Calculated properties

Ti6Os5Cd [P4/mmm] was studied in DFT-PBEsol, where its bulk modulus B equals 214 GPa.

Within r2SCAN+U, CoAl(BO3)2 [P2/c] is found to have a bulk modulus B of 233 GPa.

KZnAs [P-6m2] was studied in r2SCAN+rVV10, where its bulk modulus B equals 38 GPa.

Within DFT-r2SCAN, AgScHfO4 [Pnma] is found to have a bulk modulus B of 146 GPa.